Calculated properties

amorphous GeS2, reaction S-S + H2O → S-OH + H-S of one molecule with one S-S bond, at one 2.06 Å bond picked for a low transition state, with the attacked S bonded to 1 S and 1 Ge, and the leaving S to 1 S and 1 Ge at an angle of 106° to the bond, before the molecule comes
functional: r²SCAN+rVV10
remark: a learned potential made the glass
Bader atomic charge Q of the attacked sulfur centre: -0.31 e
Bader charge on the leaving S atom: -0.32 e